When the reaction O-H* + MoO2Cl2 → O-MoO2Cl* + HCl at a full inhibitor layer of butanethiol (bound by BuSH + OH* → C4H9S* + H2O; 3.1 per nm²) on amorphous Ta2O5 with 4.7 OH per nm² (1.27 nm² cell) is calculated with rev-vdW-DF2//r2SCAN+rVV10 (remark: not checked against measurements; one patch of a glass that a learned potential made; the slab has a lower form), the E_TS relative to the separated reactants is 0.18 eV, the reaction barrier from the adsorbed state is 0.92 eV, the transition-state energy difference between the inhibited and uninhibited surfaces (inhibited − uninhibited, each at its best site) is 1.32 eV, the adsorbed-product state energy with respect to the isolated reactants is -0.23 eV and the ΔE_r for non-interacting reactants going to non-interacting products is 0.04 eV. We ran PBE0-D3(BJ)//ωB97X-D3(BJ) on the gas-phase dissociative ionization e⁻ + NiF(acac) → NiF + acac⁺ (rearranged) + 2 e⁻ (acac: acetylacetonato) (remark: not checked against measurements) and found that its thermodynamic threshold energy at 0 K is 12.72 eV. We ran HSE06 on r2SCAN geometries on a Ga atom (neighbours O at 1.80, 1.90, 1.90, 1.97 and 2.00 Å; nearest metal Ga at 2.87 Å; 2.33 Å from the defect) at interstitial H (charge +1; as a hydroxyl; nearest metals Ga at 2.3 Å, Ga at 2.5 Å, Ga at 2.5 Å, In at 2.6 Å and Zn at 3.0 Å) in amorphous oxide with a metal composition of In:Ga:Zn = 2:2:1 (remark: such values missed their lab check; a learned potential made the glass) and found that its ⁷¹Ga quadrupole coupling constant (C_Q) is 18.4 MHz and its quadrupolar asymmetry is 0.68. When wurtzite-structure AlN containing 25 at.% zinc and 12.5 at.% vanadium relative to total cations (zero pressure, one Al30Zn12V6N48 SQS, single-domain state) is calculated with HSE06 hybrid DFT (remark: the same calculation in r2SCAN+rVV10 missed its lab check), the 33 component of the piezoelectric strain tensor d is 5.9 pm/V, the 31 component of the piezoelectric strain tensor d is -2.3 pm/V, the 15 component of the piezoelectric strain tensor d is -1.8 pm/V and the effective thin-film piezoelectric constant d33,f, clamped in plane, along c is 4.21 pm/V.